Simulation summary

With GFN1-xTB (tight binding), we obtain for Co3NiSi8 (Pm-3m) an arithmetic mean of the Voigt and Reuss shear moduli of 35.14 GPa, an isotropic Young's modulus in the Voigt–Reuss–Hill (VRH) scheme of 97.55 GPa and a NiSi2–CoSi2 mixing energy (Fm-3m endmembers as reference) of -7.524 meV/atom. With PET-OMat-S (machine-learned potential), we obtain for Ge5C3 (Cm) an arithmetic mean of the Voigt and Reuss shear moduli of 65.11 GPa and an isotropic Young's modulus in the Voigt–Reuss–Hill (VRH) scheme of 162.3 GPa. With PBE, we obtain for ZnCd3S4 (P-43m) an arithmetic mean of the Voigt and Reuss shear moduli of 20.20 GPa, an isotropic Young's modulus in the Voigt–Reuss–Hill (VRH) scheme of 54.22 GPa, a ZnS–CdS mixing energy (F-43m endmembers as reference) of 10.72 meV/atom, a polycrystalline Poisson's ratio ν (Hill average) of 0.342, an aggregate compressional wave velocity V_P of 4.322 km s⁻¹ and a polycrystalline shear wave velocity of 2.119 km s⁻¹. Calculations on GeBi2Te4 (R3m) with LDA yield an arithmetic mean of the Voigt and Reuss shear moduli of 26.85 GPa, an isotropic Young's modulus in the Voigt–Reuss–Hill (VRH) scheme of 66.35 GPa, a stiffness matrix element C11 of 84.68 GPa and a stiffness matrix element C12 of 21.71 GPa. With EAM (force field), we obtain for ZrTiCu2 (P4/mmm) an arithmetic mean of the Voigt and Reuss shear moduli of 41.23 GPa, an isotropic Young's modulus in the Voigt–Reuss–Hill (VRH) scheme of 110.9 GPa, a stiffness matrix element C11 of 137.6 GPa, a stiffness matrix element C12 of 112.5 GPa, a stiffness matrix element C13 of 105.3 GPa and a stiffness matrix element C33 of 149.6 GPa. With MACE-MPA-0 (machine-learned potential), we obtain for ZrGeO4 (Cmmm) an arithmetic mean of the Voigt and Reuss shear moduli of 96.35 GPa and an isotropic Young's modulus in the Voigt–Reuss–Hill (VRH) scheme of 248.4 GPa. Calculations on Pb8TeSSe6 (P2/m) with MACE-MPA-0 (machine-learned potential) yield an arithmetic mean of the Voigt and Reuss shear moduli of 21.48 GPa, an isotropic Young's modulus in the Voigt–Reuss–Hill (VRH) scheme of 55.26 GPa, an ω_max(Γ) of the simulation cell of 189.6 cm^-1, a Pb4SSe3–Pb4TeSe3 mixing energy (R-3m endmembers as reference) of 7.280 meV/atom, a polycrystalline Poisson's ratio ν (Hill average) of 0.286 and an aggregate compressional wave velocity V_P of 3.034 km s⁻¹. Calculations on Na3PN2O6 (Imm2) with SevenNet-0 (machine-learned potential) yield an arithmetic mean of the Voigt and Reuss shear moduli of 6.78 GPa, an isotropic Young's modulus in the Voigt–Reuss–Hill (VRH) scheme of 18.25 GPa, an ω_max(Γ) of the simulation cell of 1284 cm^-1, a polycrystalline Poisson's ratio ν (Hill average) of 0.346, an aggregate compressional wave velocity V_P of 3.782 km s⁻¹ and a polycrystalline shear wave velocity of 1.834 km s⁻¹. With MACE-MPA-0+D3(BJ) (machine-learned potential), we obtain for Al6Ga2Te3Se5 (Pm) an arithmetic mean of the Voigt and Reuss shear moduli of 17.51 GPa, an isotropic Young's modulus in the Voigt–Reuss–Hill (VRH) scheme of 44.02 GPa, an ω_max(Γ) of the simulation cell of 402.3 cm^-1 and a polycrystalline Poisson's ratio ν (Hill average) of 0.257. With MACE-MPA-0 (machine-learned potential), we obtain for HfZr2Ti2N5 (C2/m) an arithmetic mean of the Voigt and Reuss shear moduli of 128.3 GPa and an isotropic Young's modulus in the Voigt–Reuss–Hill (VRH) scheme of 329.9 GPa. With PBE+D3(BJ), we obtain for CaPb3I8 (P-3m1) an arithmetic mean of the Voigt and Reuss shear moduli of 7.07 GPa, an isotropic Young's modulus in the Voigt–Reuss–Hill (VRH) scheme of 18.12 GPa, a stiffness matrix element C11 of 28.18 GPa, a stiffness matrix element C12 of 8.66 GPa, a stiffness matrix element C13 of 8.72 GPa and a stiffness matrix element C33 of 17.95 GPa. With MACE-MPA-0 (machine-learned potential), we obtain for In2Ga3AlP6 (Cm) an arithmetic mean of the Voigt and Reuss shear moduli of 36.84 GPa and an isotropic Young's modulus in the Voigt–Reuss–Hill (VRH) scheme of 95.18 GPa. With SevenNet-l3i5+D3(BJ) (machine-learned potential), we obtain for NaNbO3 (R3c) an arithmetic mean of the Voigt and Reuss shear moduli of 40.13 GPa, an isotropic Young's modulus in the Voigt–Reuss–Hill (VRH) scheme of 107.3 GPa, a stiffness matrix element C11 of 191.4 GPa, a stiffness matrix element C12 of 78.80 GPa, a stiffness matrix element C13 of 68.03 GPa and a stiffness matrix element C33 of 172.9 GPa. With MACE-MPA-0 (machine-learned potential), we obtain for La4AsN3 (Pm-3m) an arithmetic mean of the Voigt and Reuss shear moduli of 55.86 GPa, an isotropic Young's modulus in the Voigt–Reuss–Hill (VRH) scheme of 140.4 GPa, an ω_max(Γ) of the simulation cell of 257.5 cm^-1, a polycrystalline Poisson's ratio ν (Hill average) of 0.256, an aggregate compressional wave velocity V_P of 5.129 km s⁻¹ and a polycrystalline shear wave velocity of 2.936 km s⁻¹. Calculations on YBi2SbS6 (Cm) with PET-OMAD-S+D3(BJ) (machine-learned potential) yield an arithmetic mean of the Voigt and Reuss shear moduli of 23.01 GPa, an isotropic Young's modulus in the Voigt–Reuss–Hill (VRH) scheme of 58.64 GPa and a polycrystalline Poisson's ratio ν (Hill average) of 0.274. Calculations on Mn2Fe3 (C2/m) with MEAM (force field) yield an arithmetic mean of the Voigt and Reuss shear moduli of 72.66 GPa, an isotropic Young's modulus in the Voigt–Reuss–Hill (VRH) scheme of 188.2 GPa, a polycrystalline Poisson's ratio ν (Hill average) of 0.295, an aggregate compressional wave velocity V_P of 5.700 km s⁻¹, a polycrystalline shear wave velocity of 3.075 km s⁻¹ and a θ_D from elastic constants of 446.5 K. Calculations on Mg2Ag4SiGeTe8 (C2) with MACE-MPA-0 (machine-learned potential) yield an arithmetic mean of the Voigt and Reuss shear moduli of 11.43 GPa, an isotropic Young's modulus in the Voigt–Reuss–Hill (VRH) scheme of 30.90 GPa, an ω_max(Γ) of the simulation cell of 308.7 cm^-1 and a MgAg2GeTe4–MgAg2SiTe4 mixing energy (I-4 endmembers as reference) of -0.227 meV/atom. Calculations on HfMoN2 (P-6m2) with PET-OMat-S (machine-learned potential) yield an arithmetic mean of the Voigt and Reuss shear moduli of 124.2 GPa, an isotropic Young's modulus in the Voigt–Reuss–Hill (VRH) scheme of 325.4 GPa, a stiffness matrix element C11 of 437.9 GPa, a stiffness matrix element C12 of 185.5 GPa, a stiffness matrix element C13 of 208.8 GPa and a stiffness matrix element C33 of 505.9 GPa. With MACE-MPA-0+D3(BJ) (machine-learned potential), we obtain for SnSiO4 (Cmmm) an arithmetic mean of the Voigt and Reuss shear moduli of 132.8 GPa, an isotropic Young's modulus in the Voigt–Reuss–Hill (VRH) scheme of 336.0 GPa, a polycrystalline Poisson's ratio ν (Hill average) of 0.265, an aggregate compressional wave velocity V_P of 8.460 km s⁻¹, a polycrystalline shear wave velocity of 4.784 km s⁻¹ and a θ_D from elastic constants of 734.0 K. Calculations on NaTaO3 (R-3) with MACE-MPA-0+D3(BJ) (machine-learned potential) yield an arithmetic mean of the Voigt and Reuss shear moduli of 44.70 GPa, an isotropic Young's modulus in the Voigt–Reuss–Hill (VRH) scheme of 114.0 GPa, a stiffness matrix element C11 of 207.0 GPa, a stiffness matrix element C12 of 91.41 GPa, a stiffness matrix element C13 of 30.76 GPa and a stiffness matrix element C33 of 105.8 GPa. Calculations on Sr3CaMg8 (P3m1) with MACE-MPA-0 (machine-learned potential) yield an arithmetic mean of the Voigt and Reuss shear moduli of 16.24 GPa, an isotropic Young's modulus in the Voigt–Reuss–Hill (VRH) scheme of 40.24 GPa, an ω_max(Γ) of the simulation cell of 230.8 cm^-1, a CaMg2–SrMg2 mixing energy (P63/mmc endmembers as reference) of 1.498 meV/atom, a polycrystalline Poisson's ratio ν (Hill average) of 0.238 and an aggregate compressional wave velocity V_P of 4.590 km s⁻¹. Calculations on NaLi2Ga3S3Se3 (P31m) with PBE yield an arithmetic mean of the Voigt and Reuss shear moduli of 21.88 GPa, an isotropic Young's modulus in the Voigt–Reuss–Hill (VRH) scheme of 57.18 GPa, an ω_max(Γ) of the simulation cell of 311.3 cm^-1, a LiGaSSe–NaGaSSe mixing energy (P3m1 endmembers as reference) of 11.95 meV/atom, a polycrystalline Poisson's ratio ν (Hill average) of 0.307 and an aggregate compressional wave velocity V_P of 4.338 km s⁻¹. With PET-MAD-S 1.6 (machine-learned potential), we obtain for Cr2CO (P-6m2) an arithmetic mean of the Voigt and Reuss shear moduli of 173.2 GPa, an isotropic Young's modulus in the Voigt–Reuss–Hill (VRH) scheme of 433.1 GPa, a stiffness matrix element C11 of 443.8 GPa, a stiffness matrix element C12 of 167.4 GPa, a stiffness matrix element C13 of 194.8 GPa and a stiffness matrix element C33 of 649.2 GPa. Calculations on Zn3CdTeSe3 (R3m) with Stillinger-Weber (force field) yield an arithmetic mean of the Voigt and Reuss shear moduli of 30.65 GPa, an isotropic Young's modulus in the Voigt–Reuss–Hill (VRH) scheme of 79.50 GPa, an ω_max(Γ) of the simulation cell of 315.8 cm^-1, a Zn3CdTe4–Zn3CdSe4 mixing energy (P-43m endmembers as reference) of 17.32 meV/atom, a polycrystalline Poisson's ratio ν (Hill average) of 0.297 and an aggregate compressional wave velocity V_P of 4.393 km s⁻¹. Calculations on ZrTi4N5 (R-3m) with SevenNet-0 (machine-learned potential) yield an arithmetic mean of the Voigt and Reuss shear moduli of 127.1 GPa, an isotropic Young's modulus in the Voigt–Reuss–Hill (VRH) scheme of 330.1 GPa, a stiffness matrix element C11 of 435.6 GPa, a stiffness matrix element C12 of 177.5 GPa, a stiffness matrix element C13 of 211.9 GPa and a stiffness matrix element C33 of 379.6 GPa. Calculations on MgCd4Te5 (I-4m2) with MACE-MPA-0 (machine-learned potential) yield an arithmetic mean of the Voigt and Reuss shear moduli of 11.88 GPa, an isotropic Young's modulus in the Voigt–Reuss–Hill (VRH) scheme of 31.80 GPa, a stiffness matrix element C11 of 52.85 GPa, a stiffness matrix element C12 of 17.53 GPa, a stiffness matrix element C13 of 28.38 GPa and a stiffness matrix element C33 of 41.92 GPa. With PET-OMAD-S (machine-learned potential), we obtain for Sc4InN5 (I4/m) an arithmetic mean of the Voigt and Reuss shear moduli of 134.6 GPa, an isotropic Young's modulus in the Voigt–Reuss–Hill (VRH) scheme of 328.9 GPa, a stiffness matrix element C11 of 366.4 GPa, a stiffness matrix element C12 of 111.9 GPa, a stiffness matrix element C13 of 113.4 GPa and a stiffness matrix element C33 of 362.4 GPa. With MACE-MPA-0 (machine-learned potential), we obtain for Zn4TeSeO2 (P-42m) an arithmetic mean of the Voigt and Reuss shear moduli of 22.15 GPa, an isotropic Young's modulus in the Voigt–Reuss–Hill (VRH) scheme of 60.48 GPa, an ω_max(Γ) of the simulation cell of 353.9 cm^-1, a polycrystalline Poisson's ratio ν (Hill average) of 0.365, an aggregate compressional wave velocity V_P of 4.272 km s⁻¹ and a polycrystalline shear wave velocity of 1.969 km s⁻¹. Calculations on TiWAl2Sn2 (Cc) with PET-OMAD-S (machine-learned potential) yield an arithmetic mean of the Voigt and Reuss shear moduli of 45.50 GPa, an isotropic Young's modulus in the Voigt–Reuss–Hill (VRH) scheme of 116.8 GPa, an ω_max(Γ) of the simulation cell of 328.0 cm^-1, a polycrystalline Poisson's ratio ν (Hill average) of 0.284, an aggregate compressional wave velocity V_P of 4.512 km s⁻¹ and a polycrystalline shear wave velocity of 2.478 km s⁻¹. Calculations on BaTaO3 (Pm-3m) with SevenNet-0 (machine-learned potential) yield an arithmetic mean of the Voigt and Reuss shear moduli of 78.24 GPa, an isotropic Young's modulus in the Voigt–Reuss–Hill (VRH) scheme of 203.4 GPa, a stiffness matrix element C11 of 312.5 GPa, a stiffness matrix element C12 of 97.74 GPa, a stiffness matrix element C44 of 63.17 GPa and a polycrystalline Poisson's ratio ν (Hill average) of 0.300. Calculations on CsLiBr2 (P4/nmm) with PET-OMat-S (machine-learned potential) yield an arithmetic mean of the Voigt and Reuss shear moduli of 5.20 GPa, an isotropic Young's modulus in the Voigt–Reuss–Hill (VRH) scheme of 13.87 GPa, a stiffness matrix element C11 of 21.57 GPa, a stiffness matrix element C12 of 19.86 GPa, a stiffness matrix element C13 of 4.39 GPa and a stiffness matrix element C33 of 25.75 GPa. With PBE, we obtain for Si3GeSn2 (P3m1) (remark: doubtful) an arithmetic mean of the Voigt and Reuss shear moduli of 39.75 GPa, an isotropic Young's modulus in the Voigt–Reuss–Hill (VRH) scheme of 97.44 GPa, a stiffness matrix element C11 of 117.8 GPa, a stiffness matrix element C12 of 32.73 GPa, a stiffness matrix element C13 of 25.77 GPa and a stiffness matrix element C33 of 128.7 GPa.